Simulation summary

Compound; Space group; Case; Functional; Remark; Result
m-hafnium(IV) oxide; -; Li at an interstitial site paired with Ti on the Hf site (Liᵢ–Ti_Hf), spin magnetic moments of 0 and 1 μB in charge states +1 and 0, respectively; HSE06; -; "mass-weighted structural difference ΔQ = (Σ mi ΔR_i²)^½ between charge states +1 and 0 2.31 amu^½ Å; max. atomic displacement, +1/0 0.15 angstrom"
cubic ordered Ga₀.₈₇₅Al₀.₁₂₅As; F-43m, No. 216; P on the Ga site (P_Ga), chemically ordered alloy, 4a site, 4 As neighbors, mean bond length 2.46 Å; DD-RSH-CAM; -; "nearest-neighbour distance dNN of P (neighbour: As), charge +2 2.37 angstrom; P off-site displacement, q = +2 0.01 angstrom; nearest-neighbour distance dNN of P (neighbour: As), charge 0 2.42 angstrom; P off-site displacement, q = 0 0.19 angstrom"
CuCl bulk; F-43m; etch reaction CuCl(s) + HCOOH(g) → Cu(HCOO)(g) + HCl(g); HSE06-D3(BJ)//r²SCAN+rVV10; only r2SCAN+rVV10 has a lab check's verdict; ΔE_rxn per atom removed (overall reaction) 3.31 eV
reaction Cu(hfac)2(g) + 4 O2(g) + 2 NH3(g) → Cu(s) + Hhfac(g) + 5 CO2(g) + N2(g) + 6 HF(g); -; Hhfac: hexafluoroacetylacetone (enol), hfac: hexafluoroacetylacetonate; ωB97M(2) with measured sublimation enthalpies; the same calculation in ωB97M-V missed its lab check; ΔH_rxn(298 K) -20.12 eV
bixbyite In2O3; Ia-3; Mo on In's site next to interstitial F, in its lowest form at each charge; r2SCAN; "the supercell may bias an open shell's anisotropy; not checked against measurements"; "lower bound over defect orientations of the formation energy change per unit tensile biaxial strain in the (001) plane, charge +1, Fermi level at VBM -38 meV/%; upper bound over defect orientations of the formation energy change per unit tensile biaxial strain in the (001) plane, charge +1, Fermi level at VBM -2 meV/%; strain derivative of the defect formation energy for uniaxial stress along [110] (tensile strain positive), charge state +1, EF at the VBM, minimum over defect orientations -44 meV/%; maximum strain derivative of the defect formation energy over orientations, uniaxial tension along [110], charge state +1, Fermi level at the VBM 19 meV/%"
amorphous In-Zn-O with In:Zn = 2:1; -; "Zn atom (neighbours O at 1.96, 1.96 and 2.00 Å; H at 1.71 Å; nearest metal Zn at 3.05 Å; 1.71 Å from the defect) at an O vacancy holding two H (charge 0; as two H on metals; the missing O was bonded to 2 In and 2 Zn; nearest metals Zn at 2.1 Å, In at 2.3 Å, In at 2.5 Å, In at 3.0 Å and Zn at 3.3 Å)"; HSE06 on r²SCAN geometries; "such values missed their lab check; a learned potential made the glass; includes a lasting rearrangement of the glass"; "⁶⁷Zn quadrupolar coupling constant C_Q -16.6 MHz; quadrupolar asymmetry 0.74"
elementary step *Al(Me-amd)I2 → *Al(Me-amd)I + *I on IrAl(110) (Al/Ir-terminated); -; Me-amd: N,N'-dimethylacetamidinate; r²SCAN+rVV10//rev-vdW-DF2; "the same calculation in rev-vdW-DF2 missed its lab check; an adsorbate has partly split; the barrier may be too low, as DFT didn't follow the whole path"; activation energy (Ea) relative to the adsorbed reactant state 0.08 eV
monoclinic BiSbTe₃; P2/m, No. 10; Mn at an interstitial site (Mnᵢ), atomically ordered alloy, growth limit most favourable to defect formation, manganese chemical potential of -1.04 eV measured from the element; r²SCAN+rVV10 with HSE06 band edges; "an unsure finite-size correction; a lower state may be missing; not checked against measurements"; "defect formation energy ΔHD,q (q = +2, EF = EV) 0.22 eV; formation energy for EF in the middle of the band gap 0.82 eV"
gaseous YEtCl2; -; name: dichloro(ethyl)yttrium; binary-encounter-Bethe (BEB) theory on G0W0 levels//ωB97X-D3(BJ); not checked against measurements; "maximum total EI cross section 17.7 Å²; electron energy at which the ionization cross section peaks 68 eV"
rock-salt magnesium monoxide; -; Mg vacancy paired with Ti on the Mg site (V_Mg–Ti_Mg), charge -2, spin 1, about C2v symmetry, nucleus: Ti with 6 O at 2.09 to 2.21 Å, part of the defect and with the most spin; PBEsol on HSE06 geometries; not checked against measurements; nuclear quadrupole coupling constant CQ of ⁴⁷Ti -31.9 MHz
first Si-N cleavage intermediate (silicon nitride cluster model SiF₃-N(SiH₃)₂, etchant HF, aqueous); -; "2 further explicit waters, etchant at 1 mol/L, associative path; at this point: adduct"; ωB97M-V/SMD//B3LYP-D4; -; "Wiberg bond index (WBI) for the Si-N bond to the departing group 0.75; IAO partial charge of the central Si 2.00 e; IAO-derived partial atomic charge on the N being displaced -1.34 e"
outward O diffusion at Ru(10-11); -; 10 O adatoms per cell (15.1 per nm²), the least tightly bound one going from its lowest-energy absorbed state 2.15–4.3 Å deep to the lowest-energy one up to 2.15 Å deep, the rest staying on the surface; r²SCAN+rVV10 on rescaled rev-vdW-DF2 geometries; not checked against measurements; energy barrier for the entire pathway, neglecting zero-point vibrational energy 1.00 eV